Simulation summary

TaNaAs$_2$ [I$\bar{4}$2d]
functional: PET-MAD-S 1.6 (machine-learned potential)
cell volume per atom: 29.4 Å^3/atom

Ga4Te3Se [P3m1]
functional: r²SCAN+D3(BJ)
computed VBM–CBM gap: 0.76 eV